First-principles data

Co2GaAl [Fm-3m], (111) surface, ending in Ga over Co | r2SCAN | work function: 5.01 eV
(110)-oriented YTi2Al4 surface [I4/mmm], outermost layer Al, subsurface 2 Ti | r2SCAN | work function: 4.51 eV